{"formula": "Pd4ZrMg3", "sg": "P4/mmm", "case": "neutral Pd antisite on the Mg site (PdMg) (8-fold site), 32-atom simulation cell, with respect to the elemental phases", "xc": "BEEF-vdW", "defect formation energy [eV]": 0.89}
{"formula": "RhLaAsO", "sg": "P4/nmm", "case": "neutral Rh vacancy (VRh), 32-atom simulation cell, with respect to the elemental phases", "xc": "PET-OMat-S (machine-learned potential)", "defect formation energy [eV]": 1.27}
{"formula": "Cd5Rh2", "sg": "Pbam", "case": "neutral Cd vacancy (VCd) (site 3 of 3), in the rhodium-rich limit, using a cell of 28 atoms", "xc": "r²SCAN", "defect formation energy [eV]": 0.77}
{"formula": "Zn3Ni2Zr", "sg": "P6/mmm", "case": "neutral Ni antisite on the Zn site (NiZn), 36-atom simulation cell, with respect to the elemental phases", "xc": "r²SCAN", "defect formation energy [eV]": 0.27}
{"formula": "ZnPt2ScSr", "sg": "I-4m2", "case": "neutral O interstitial (O_{i}), 25-atom simulation cell, with respect to the elemental phases", "xc": "MACE-MPA-0 (machine-learned potential)", "defect formation energy [eV]": -3.03}
{"formula": "Pb8S4Se3Te", "sg": "P-1", "case": "neutral Se vacancy (VSe) (site 2 of 2), 32-atom simulation cell, with respect to the elemental phases", "xc": "LDA", "remark": "doubtful: it includes the strain energy of another functional's geometry", "defect formation energy [eV]": 2.63}
{"formula": "GaB4P5", "sg": "Imm2", "case": "neutral B vacancy (VB) (site 2 of 2), 30-atom simulation cell, with respect to the elemental phases", "xc": "r²SCAN", "defect formation energy [eV]": 3.94}
{"formula": "Ti3Si5C8", "sg": "Pm", "case": "neutral C vacancy (site 6 of 8), 32-atom cell, from the pure elements", "xc": "MACE-MPA-0+D3(BJ) (machine-learned potential)", "defect formation energy [eV]": 0.79}